Task: estimate the GGA-PBE result for pyrite-type palladium diantimonide.
Answer: formation energy from the elements -0.34 eV atom⁻¹

Q: What does GGA-PBE give for As2 Bi2 Ga1 In3 (space group No. 115)?
A: The formation energy from the elements is -0.09 eV atom⁻¹.

Task: estimate the LDA result for B5 In1 N6 (space group No. 187) (remark: doubtful: it includes the strain energy of another functional's geometry).
Answer: formation energy from the elements 0.22 eV atom⁻¹

Q: What does WC give for stannite Cu₂HgSiTe₄?
A: The formation energy from the elements is -0.01 eV atom⁻¹.